orthorhombic NbSi in No. 19 / r2SCAN meta-GGA / imaginary part of the interband dielectric function at 0.5 eV: 57 / imaginary part of the interband dielectric function at 0.75 eV: 46 / imaginary part of the interband dielectric function at 1 eV: 40 / imaginary part of the interband dielectric function at 1.25 eV: 35 / imaginary part of the interband dielectric function at 1.5 eV: 31 / imaginary part of the interband dielectric function at 2 eV: 23